1. aluminum nitride, defect pair of a Ca substitutional on Al and a Ca substitutional on Al (Ca_Al–Ca_Al), charge -1, spin 1/2, about Cs symmetry, nucleus: Ca with 5 N at 2.17 to 2.81 Å, part of the defect, 2.27 Å from the atom with the most spin: r2SCAN on HSE06 geometries (remark: the isotropic part lacks core polarization) ⁴³Ca Fermi contact coupling 1.60 MHz, anisotropic ⁴³Ca hyperfine constant b (A∥ = a + 2b) -2.14 MHz